DFT results

## non-crystalline In–Ga–Zn oxide with [In]:[Ga]:[Zn] = 3:1:2, In atom (bonded to 5 O; 3.95 Å from the defect) at interstitial H (charge -1; as a hydroxyl; nearest metals Ga at 2.5 Å, In at 2.8 Å, Zn at 2.8 Å, Zn at 3.2 Å and Ga at 3.3 Å)
HSE06 on r2SCAN geometries results
remark: such values missed their lab check, which had only other elements; a learned potential made the glass; it may ionize in a larger cell; metals trap two of the electrons, and in HSE06 such forms are almost never as stable as charge +1
QCC C_Q for In-115: 176 MHz

## gas-phase reaction Ca(allyl) → Ca + allyl
ωB97M-V//ωB97X-D3(BJ) results
remark: not checked against measurements
bond dissociation energy at 0 K: 1.41 eV

## the reaction SiO* → O* + Si* on Rh(211)
rev-vdW-DF2 results
remark: this method missed its lab check
activation barrier relative to the adsorbed reactant: 1.31 eV
energy of the activated complex relative to the reactant in the gas phase: -2.62 eV

## the gas-phase addition Mo((CH3)3CN)2(N(CH3)2)2 + H2 → MoH((CH3)3CNH)((CH3)3CN)(N(CH3)2)2
r2SCAN-D4//ωB97X-D3(BJ) results
remark: not checked against measurements
enthalpy change from reactants to products at 298 K: 32.1 kJ/mol